First-principles data

| crystal | system | theory | remark | result |
|---|---|---|---|---|
| amorphous In-Ga-Zn-O (In:Ga:Zn = 2:3:1) | O atom (bonded to 2 Ga and 2 Zn; to 1 In, 2 Ga and 1 Zn without the defect; 1.84 Å from the defect) at an O vacancy holding one H (charge -1; as H on metal; the missing O was bonded to 1 In, 2 Ga and 1 Zn; nearest metals Zn at 1.5 Å, Ga at 1.8 Å, Ga at 2.1 Å, Zn at 2.6 Å and In at 3.6 Å) | r²SCAN | not checked against measurements; a learned potential made the glass; metals trap two of the electrons, and in HSE06 such forms are almost never as stable as charge +1; without the cell's charged background, about 0.2 eV higher per unit of positive charge; with the core hole its sign may differ | O 1s XPS binding energy shift (initial-state approximation) referenced to the mean of all O sites in the defect-free film 0.10 eV; initial-state chemical shift of the O 1s XPS binding energy from the same atom's defect-free value 0.01 eV |
| amorphous Ga-Zn oxide (Ga:Zn = 1:1) | O atom (bonded to 2 Ga and 1 Zn; 2.74 Å from the defect) at an O vacancy (charge 0; the missing O was bonded to 2 Ga and 2 Zn; nearest metals Zn at 1.7 Å, Ga at 1.8 Å, Ga at 1.8 Å, Zn at 2.6 Å and Zn at 3.1 Å) | r²SCAN | not checked against measurements; a learned potential made the glass; with the core hole its sign may differ | O 1s XPS binding energy shift (initial-state approximation) referenced to the mean of all O sites in the defect-free film -0.19 eV; initial-state chemical shift of the O 1s XPS binding energy from the same atom's defect-free value 0.03 eV |
| amorphous In-Ga-Zn-O (In:Ga:Zn = 1:3:6) | O atom (bonded to 1 Ga and 2 Zn; 3.07 Å from the defect) at interstitial H (charge -1; as a hydroxyl; nearest metals Ga at 2.3 Å, Zn at 2.4 Å, Zn at 2.5 Å, Zn at 2.6 Å and Zn at 2.6 Å) | r²SCAN | not checked against measurements; a learned potential made the glass; metals trap two of the electrons, and in HSE06 such forms are almost never as stable as charge +1; includes a lasting rearrangement of the glass; without the cell's charged background, about 0.2 eV higher per unit of positive charge; with the core hole its sign may differ | O 1s XPS binding energy shift (initial-state approximation) referenced to the mean of all O sites in the defect-free film -0.01 eV; initial-state chemical shift of the O 1s XPS binding energy from the same atom's defect-free value -0.17 eV |
| amorphous InGaZnO4 (cooled at 270 K/ps) | O atom (bonded to 2 In, 1 Ga and 1 Zn; to 2 In and 1 Ga without the defect; 2.97 Å from the defect) at interstitial H (charge -1; as H on metal; nearest metals Ga at 1.5 Å, Zn at 2.5 Å, In at 2.6 Å, Zn at 2.9 Å and In at 3.3 Å) | r²SCAN | not checked against measurements; a learned potential made the glass; usually not the lowest form at this charge; without the cell's charged background, about 0.2 eV higher per unit of positive charge; with the core hole its sign may differ | O 1s XPS binding energy shift (initial-state approximation) referenced to the mean of all O sites in the defect-free film 0.01 eV; initial-state chemical shift of the O 1s XPS binding energy from the same atom's defect-free value 0.29 eV |
| amorphous In-Ga oxide (In:Ga = 1:5) | O atom (bonded to 3 Ga; 3.42 Å from the defect) at an O vacancy holding two H (charge +2; as one H on metal and a hydroxyl; the missing O was bonded to 3 Ga; nearest metals Ga at 2.0 Å, Ga at 2.2 Å, Ga at 2.6 Å, Ga at 3.2 Å and Ga at 3.4 Å) | r²SCAN | not checked against measurements; a learned potential made the glass; without the cell's charged background, about 0.2 eV higher per unit of positive charge; with the core hole its sign may differ | O 1s XPS binding energy shift (initial-state approximation) referenced to the mean of all O sites in the defect-free film -0.19 eV; initial-state chemical shift of the O 1s XPS binding energy from the same atom's defect-free value 0.10 eV |
| amorphous In-Ga oxide (In:Ga = 3:1) | O atom (bonded to 4 In; 3.20 Å from the defect) at an O vacancy holding one H (charge +1; as H on metal; the missing O was bonded to 3 In and 1 Ga; nearest metals In at 2.1 Å, In at 2.4 Å, In at 2.5 Å, Ga at 3.2 Å and Ga at 3.4 Å) | r²SCAN | not checked against measurements; a learned potential made the glass; includes a lasting rearrangement of the glass; without the cell's charged background, about 0.2 eV higher per unit of positive charge; with the core hole its sign may differ | O 1s XPS binding energy shift (initial-state approximation) referenced to the mean of all O sites in the defect-free film -0.13 eV; initial-state chemical shift of the O 1s XPS binding energy from the same atom's defect-free value 0.07 eV |
| amorphous oxide of Ga and Zn in the atomic ratio 1:2 | O atom (bonded to 4 Zn; 3.35 Å from the defect) at an O vacancy holding one H (charge +1; as H on metal; the missing O was bonded to 4 Zn; nearest metals Zn at 1.8 Å, Zn at 2.0 Å, Zn at 2.5 Å, Zn at 3.0 Å and Ga at 3.0 Å) | r²SCAN | not checked against measurements; a learned potential made the glass; without the cell's charged background, about 0.2 eV higher per unit of positive charge; with the core hole its sign may differ | O 1s XPS binding energy shift (initial-state approximation) referenced to the mean of all O sites in the defect-free film -0.36 eV; initial-state chemical shift of the O 1s XPS binding energy from the same atom's defect-free value 0.02 eV |
| amorphous HfO2 on amorphous In3GaZn2O8 | model's only O atom bonded to two In, one Hf and one Zn in the amorphous In3GaZn2O8 in a stack | PBEsol on HSE06 geometries | atoms' shifts narrowly missed their lab check; one small model of the interface | O 1s initial-state CLS with respect to the average line position in the a-In₃GaZn₂O₈ interior -0.09 eV |
| amorphous In-Ga-Zn-O (In:Ga:Zn = 10:1:1) | O atom (bonded to 2 In and 1 Ga; 3.21 Å from the defect) at an O vacancy (charge 0; the missing O was bonded to 3 In; nearest metals In at 2.0 Å, In at 2.1 Å, In at 2.3 Å, In at 2.9 Å and Zn at 3.2 Å) | r²SCAN | not checked against measurements; a learned potential made the glass; it may ionize in a larger cell; with the core hole its sign may differ | O 1s XPS binding energy shift (initial-state approximation) referenced to the mean of all O sites in the defect-free film 0.45 eV; initial-state chemical shift of the O 1s XPS binding energy from the same atom's defect-free value 0.20 eV |
| amorphous In-Ga-Zn-O (In:Ga:Zn = 1:1:4) | O atom (bonded to 4 Zn; 3.32 Å from the defect) at interstitial H (charge -1; as a hydroxyl; nearest metals Zn at 2.5 Å, Zn at 2.5 Å, Zn at 2.5 Å, Zn at 2.6 Å and Zn at 3.1 Å) | r²SCAN | not checked against measurements; a learned potential made the glass; metals trap two of the electrons, and in HSE06 such forms are almost never as stable as charge +1; without the cell's charged background, about 0.2 eV higher per unit of positive charge; with the core hole its sign may differ | O 1s XPS binding energy shift (initial-state approximation) referenced to the mean of all O sites in the defect-free film 0.12 eV; initial-state chemical shift of the O 1s XPS binding energy from the same atom's defect-free value 0.12 eV |
| amorphous In-Ga-Zn-O (In:Ga:Zn = 5:1:3) | O atom (bonded to 2 In and 1 Zn; to 2 In and 2 Zn without the defect; 2.40 Å from the defect) at an O vacancy (charge +2; the missing O was bonded to 3 In and 1 Zn; nearest metals In at 2.3 Å, In at 2.3 Å, Zn at 2.6 Å, In at 2.6 Å and In at 3.7 Å) | r²SCAN | not checked against measurements; a learned potential made the glass; without the cell's charged background, about 0.2 eV higher per unit of positive charge; with the core hole its sign may differ | O 1s XPS binding energy shift (initial-state approximation) referenced to the mean of all O sites in the defect-free film 0.33 eV; initial-state chemical shift of the O 1s XPS binding energy from the same atom's defect-free value 0.56 eV |
| amorphous In-Ga-Zn oxide (In:Ga:Zn = 2:2:1) | O atom (bonded to 4 In; 2.60 Å from the defect) at interstitial H (charge -1; as a hydroxyl; nearest metals Ga at 2.3 Å, In at 2.6 Å, In at 2.7 Å, Ga at 2.7 Å and In at 2.9 Å) | r²SCAN | not checked against measurements; a learned potential made the glass; the structure isn't a minimum in HSE06; metals trap two of the electrons, and in HSE06 such forms are almost never as stable as charge +1; without the cell's charged background, about 0.2 eV higher per unit of positive charge; with the core hole its sign may differ | O 1s XPS binding energy shift (initial-state approximation) referenced to the mean of all O sites in the defect-free film -0.29 eV; initial-state chemical shift of the O 1s XPS binding energy from the same atom's defect-free value -0.05 eV |
| amorphous In-Ga-Zn-O (In:Ga:Zn = 1:4:1) | O atom (bonded to 1 Ga and 3 Zn; 3.34 Å from the defect) at an O vacancy (charge 0; the missing O was bonded to 3 Ga; nearest metals Ga at 1.5 Å, Ga at 1.7 Å, Ga at 2.3 Å, Ga at 3.1 Å and Zn at 3.1 Å) | r²SCAN | not checked against measurements; a learned potential made the glass; with the core hole its sign may differ | O 1s XPS binding energy shift (initial-state approximation) referenced to the mean of all O sites in the defect-free film -0.06 eV; initial-state chemical shift of the O 1s XPS binding energy from the same atom's defect-free value -0.10 eV |
| amorphous oxide of Ga and Zn in the atomic ratio 1:5 | O atom (neighbours Ga at 1.78 Å (which has 4 O), Ga at 1.83 Å (4 O), Zn at 2.00 Å (4 O)), no defects, quench #1 | r²SCAN | not checked against measurements; a learned potential made the glass | O 1s XPS binding energy shift (initial-state approximation) referenced to the mean of all O sites in the defect-free film 0.18 eV |
| amorphous oxide of In and Zn in the atomic ratio 2:1 | O atom (bonded to 3 In and 1 Zn; 2.99 Å from the defect) at interstitial H (charge +1; as a hydroxyl; nearest metals Zn at 2.3 Å, In at 2.6 Å, In at 2.7 Å, In at 2.8 Å and In at 2.8 Å) | r²SCAN | not checked against measurements; a learned potential made the glass; without the cell's charged background, about 0.2 eV higher per unit of positive charge; with the core hole its sign may differ | O 1s XPS binding energy shift (initial-state approximation) referenced to the mean of all O sites in the defect-free film 0.11 eV; initial-state chemical shift of the O 1s XPS binding energy from the same atom's defect-free value 0.15 eV |
| amorphous In-Ga-Zn oxide (In:Ga:Zn = 3:1:2) | O atom (bonded to 1 In and 2 Zn; to 2 In and 2 Zn without the defect; 2.65 Å from the defect) at an O vacancy (charge +2; the missing O was bonded to 3 In and 1 Zn; nearest metals Zn at 1.9 Å, In at 2.3 Å, In at 2.4 Å, In at 2.6 Å and In at 3.4 Å) | r²SCAN | not checked against measurements; a learned potential made the glass; includes a lasting rearrangement of the glass; without the cell's charged background, about 0.2 eV higher per unit of positive charge; with the core hole its sign may differ | O 1s XPS binding energy shift (initial-state approximation) referenced to the mean of all O sites in the defect-free film -0.27 eV; initial-state chemical shift of the O 1s XPS binding energy from the same atom's defect-free value -0.35 eV |